{"compound": "NbMo₂ReS₈", "space_group": "Pmm2", "system": "neutral Mo interstitial (Moᵢ), 24-atom simulation cell", "method": "r²SCAN+D3(BJ)", "remark": "doubtful: the cells may differ in a second way, such as a distortion that only some of them made, so their differences needn't come from the stated change", "maximum host-atom displacement Δr_max [Å]": 1.130}
{"compound": "TaMo₃S₇Te", "space_group": "P3m1", "system": "neutral Mo interstitial (Moᵢ), 36-atom simulation cell", "method": "r²SCAN+rVV10", "maximum host-atom displacement Δr_max [Å]": 0.130}
{"compound": "VNi₃Se₄", "space_group": "P-43m", "system": "neutral N at an interstitial site (Nᵢ), 32-atom simulation cell", "method": "r²SCAN", "maximum host-atom displacement Δr_max [Å]": 0.424}
{"compound": "MgTi4O8", "space_group": "I-4m2", "system": "neutral Ti interstitial, 26-atom cell", "method": "r²SCAN", "maximum host-atom displacement Δr_max [Å]": 1.998}
{"compound": "Ca₂Pd₄PAs₃", "space_group": "P-4m2", "system": "neutral B at an interstitial site (Bᵢ), 40-atom simulation cell", "method": "r²SCAN", "maximum host-atom displacement Δr_max [Å]": 0.459}
{"compound": "Ba₃InS₄Cl", "space_group": "I4/mcm", "system": "neutral S vacancy (V_S), 36-atom simulation cell", "method": "r²SCAN", "maximum host-atom displacement Δr_max [Å]": 0.691}
{"compound": "Cu₇BiO₁₂", "space_group": "Im-3", "system": "neutral H at an interstitial site (Hᵢ), 40-atom simulation cell", "method": "r²SCAN", "maximum host-atom displacement Δr_max [Å]": 0.157}
{"compound": "La3SeS2", "space_group": "P-3m1", "system": "neutral La interstitial, 24-atom cell", "method": "r²SCAN", "maximum host-atom displacement Δr_max [Å]": 0.373}
{"compound": "RbMgIrCl6", "space_group": "P312", "system": "neutral Kr interstitial, 27-atom cell", "method": "r²SCAN", "maximum host-atom displacement Δr_max [Å]": 0.249}
{"compound": "Hf₃PtS₄Te₄", "space_group": "P2/m", "system": "neutral S interstitial (Sᵢ), 24-atom simulation cell", "method": "r²SCAN+D3(BJ)", "maximum host-atom displacement Δr_max [Å]": 1.198}
{"compound": "LaZnHfAs3", "space_group": "P21/m", "system": "neutral Zn interstitial, 24-atom cell", "method": "r²SCAN", "maximum host-atom displacement Δr_max [Å]": 0.129}
{"compound": "Ti₆CoSb₂", "space_group": "P-62m", "system": "neutral Sb-on-Ti antisite defect (Sb_Ti) (14-fold site), 27-atom simulation cell", "method": "r²SCAN", "maximum host-atom displacement Δr_max [Å]": 0.386}
{"compound": "NbSn2S6", "space_group": "R-3", "system": "neutral Sn interstitial, 36-atom cell", "method": "r²SCAN+D3(BJ)", "maximum host-atom displacement Δr_max [Å]": 0.520}
{"compound": "Ga₄Al₄P₅As₃", "space_group": "Pmm2", "system": "neutral P interstitial (Pᵢ), 32-atom simulation cell", "method": "r²SCAN", "maximum host-atom displacement Δr_max [Å]": 0.618}
{"compound": "Y₄Si₃", "space_group": "I-43d", "system": "neutral O at an interstitial site (Oᵢ), 28-atom simulation cell", "method": "r²SCAN", "maximum host-atom displacement Δr_max [Å]": 0.351}
{"compound": "CaPtP", "space_group": "P2₁3", "system": "neutral N at an interstitial site (Nᵢ), 24-atom simulation cell", "method": "r²SCAN", "maximum host-atom displacement Δr_max [Å]": 0.263}
{"compound": "SiGe", "space_group": "Pmmn", "system": "neutral Li at an interstitial site (Liᵢ), 32-atom simulation cell", "method": "r²SCAN", "maximum host-atom displacement Δr_max [Å]": 0.063}
{"compound": "Hf₃TiO₈", "space_group": "P-43m", "system": "neutral O interstitial (Oᵢ), 24-atom simulation cell", "method": "HSE06", "maximum host-atom displacement Δr_max [Å]": 0.786}
{"compound": "VF₃", "space_group": "Pm-3m", "system": "neutral Cu at an interstitial site (Cuᵢ), 32-atom simulation cell", "method": "r²SCAN", "maximum host-atom displacement Δr_max [Å]": 0.089}
{"compound": "Zr₅Sn₃N", "space_group": "P6₃/mcm", "system": "neutral Zr vacancy (V_Zr) (17-fold site), 36-atom simulation cell", "method": "r²SCAN", "maximum host-atom displacement Δr_max [Å]": 0.172}
{"compound": "Mg₁₅Bi", "space_group": "P-6m2", "system": "neutral N at an interstitial site (Nᵢ), 32-atom simulation cell", "method": "r²SCAN", "maximum host-atom displacement Δr_max [Å]": 0.113}
{"compound": "Sc₄Pt₂AuAg", "space_group": "R-3m", "system": "neutral H at an interstitial site (Hᵢ), 32-atom simulation cell", "method": "r²SCAN", "maximum host-atom displacement Δr_max [Å]": 0.257}
{"compound": "MgHf₄N₅", "space_group": "I4/m", "system": "neutral H at an interstitial site (Hᵢ), 30-atom simulation cell", "method": "r²SCAN", "maximum host-atom displacement Δr_max [Å]": 0.135}
{"compound": "SrAg₂Zn", "space_group": "R3m", "system": "neutral H at an interstitial site (Hᵢ), 32-atom simulation cell", "method": "r²SCAN", "maximum host-atom displacement Δr_max [Å]": 0.166}